Computed values

WSi2 [I4/mmm] | RPBE (remark: not checked against measurements; may not be converged with the cell's size) | Schottky defect formation energy per formula unit (defects far apart): 5.16 eV | antisite pair formation energy (defects far apart): 8.33 eV | Si Frenkel pair formation energy (defects far apart): 7.38 eV